Computed values

[HSE06 on r²SCAN geometries] amorphous InZnO_x (In/Zn = 5/1), O atom (bonded to 4 In; 3.90 Å from the defect) at an O vacancy (charge +2; the missing O was bonded to 3 In; nearest metals In at 2.1 Å, In at 2.1 Å, In at 2.7 Å, Zn at 3.0 Å and In at 3.8 Å) (remark: such values missed their lab check; a learned potential made the glass): ¹⁷O QCC (C_Q) = 2.50 MHz
[HSE06 on r²SCAN geometries] non-crystalline In–Ga–Zn oxide with [In]:[Ga]:[Zn] = 1:4:1, O atom (bonded to 3 Ga; 2.92 Å from the defect) at an O vacancy holding two H (charge 0; as two H on metals; the missing O was bonded to 1 In, 1 Ga and 1 Zn; nearest metals Ga at 1.7 Å, Zn at 2.1 Å, In at 2.3 Å, Ga at 3.3 Å and Ga at 3.7 Å) (remark: such values missed their lab check; a learned potential made the glass): ¹⁷O QCC (C_Q) = 5.97 MHz
[HSE06 on r²SCAN geometries] non-crystalline In–Ga–Zn oxide with [In]:[Ga]:[Zn] = 10:1:1, O atom (neighbours Zn at 1.86 Å (which has 4 O), In at 2.08 Å (6 O), In at 2.14 Å (4 O); 2.7 Å from the defect) at an O vacancy (charge 0; the missing O was bonded to 2 In, 1 Ga and 1 Zn; nearest metals In at 1.4 Å, Ga at 1.7 Å, In at 2.5 Å, Zn at 2.6 Å and In at 3.5 Å) (remark: such values missed their lab check; a learned potential made the glass): ¹⁷O QCC (C_Q) = 3.79 MHz, asymmetry parameter of the nuclear quadrupole interaction = 0.74
[r²SCAN] non-crystalline In–Ga–Zn oxide with [In]:[Ga]:[Zn] = 2:1:2, O atom (bonded to 3 In and 1 Zn at 2.07 to 2.22 Å), defect-free, melt-quenched sample 7 (remark: such values missed their lab check; a learned potential made the glass): ¹⁷O QCC (C_Q) = -1.87 MHz, asymmetry parameter of the nuclear quadrupole interaction = 0.48
[r²SCAN] non-crystalline In–Ga–Zn oxide with [In]:[Ga]:[Zn] = 3:1:1, O atom (bonded to 1 In, 1 Ga and 1 Zn; 2.82 Å from the defect) at interstitial H (charge +1; as a hydroxyl; nearest metals Zn at 2.4 Å, In at 2.6 Å, In at 2.7 Å, In at 2.8 Å and In at 3.4 Å) (remark: such values missed their lab check; a learned potential made the glass): ¹⁷O QCC (C_Q) = 5.17 MHz, asymmetry parameter of the nuclear quadrupole interaction = 0.31
[HSE06 on r²SCAN geometries] amorphous InGaO_x (In/Ga = 1/1), O atom (bonded to 3 In and 1 Ga at 1.88 to 2.32 Å), defect-free, melt-quenched sample 7 (remark: such values missed their lab check; a learned potential made the glass): ¹⁷O QCC (C_Q) = -3.12 MHz
[HSE06 on r²SCAN geometries] non-crystalline In–Ga–Zn oxide with [In]:[Ga]:[Zn] = 2:3:1, O atom (bonded to 3 Ga; 3.93 Å from the defect) at interstitial H (charge -1; as a hydroxyl; nearest metals Ga at 2.1 Å, Ga at 2.3 Å, In at 2.4 Å, Zn at 2.7 Å and Zn at 3.2 Å) (remark: such values missed their lab check; a learned potential made the glass; the structure isn't a minimum in HSE06; metals trap two of the electrons, and in HSE06 such forms are almost never as stable as charge +1): ¹⁷O QCC (C_Q) = 5.28 MHz
[r²SCAN] non-crystalline In–Ga–Zn oxide with [In]:[Ga]:[Zn] = 2:1:3, O atom (bonded to 3 In and 1 Zn; 3.89 Å from the defect) at interstitial H (charge -1; as a hydroxyl; nearest metals Zn at 2.2 Å, In at 2.4 Å, In at 2.6 Å, Zn at 2.7 Å and Zn at 2.8 Å) (remark: such values missed their lab check; a learned potential made the glass; it may ionize in a larger cell; metals trap two of the electrons, and in HSE06 such forms are almost never as stable as charge +1): ¹⁷O QCC (C_Q) = 2.34 MHz, asymmetry parameter of the nuclear quadrupole interaction = 0.24